First-principles data

| formula | case | theory | remark | result |
|---|---|---|---|---|
| the aqueous cleavage of the B-N bond of B(NH2)(OH)-NHB(NH2)2 (a cluster model of boron nitride) by HF with H3O⁺ | 3 further explicit waters, etchant at 1 mol/L, its parts already together, associative path | r2SCAN-D4/SMD//B3LYP-D4 | this method missed its lab check; the change with temperature is unreliable; probably overstates the barrier, as another protonated group would leave first; rough, as its top isn't a saddle | log10 of the pseudo-first-order Eyring rate constant per bond in s⁻¹ at 80 °C and 1 mol/L preassociated etchant 4.2 |
| the aqueous cleavage of the Si-O bond of SiH3-OH by OH⁻ | 3 further explicit waters, etchant at 1 mol/L, associative path | PBE0-D3(BJ)/SMD//B3LYP-D4 | this method missed its lab check; the change with temperature is unreliable | log10(k_Eyring/s⁻¹) per bond at 80 °C with 1 mol/L etchant 4.9 |
| the aqueous oxidation of the Si-Si bond of SiH(OSiH3)(SiH3)-SiH3 (a cluster model of silicon's native oxide) by H2SO5 | 3 further explicit waters, etchant at 1 mol/L, its parts already together, multistep oxidation | LC-ωPBE-D3(BJ)/SMD//B3LYP-D4 | this method missed its lab check; the change with temperature is unreliable | log10 of the pseudo-first-order Eyring rate constant per bond in s⁻¹ at 80 °C and 1 mol/L preassociated etchant -6.7; log10 of the pseudo-first-order Eyring rate constant per bond in s⁻¹ at 130 °C and 1 mol/L preassociated etchant -5.4 |
| oxidation of the Ge–Si bond in GeH3-SiH3 (a cluster model of SiGe) by aqueous H2O2 in the presence of HF | extra explicit H2O: 3, etchant: 1 M and preassociated, oxidation: multistep | PBE0-D3(BJ)/SMD//B3LYP-D4 | this method missed its lab check; the change with temperature is unreliable; ωB97M-V's barriers for Ge and SiGe are far above those from measured etch rates | log10 of the pseudo-first-order Eyring rate constant per bond in s⁻¹ at 80 °C and 1 mol/L preassociated etchant -5.3 |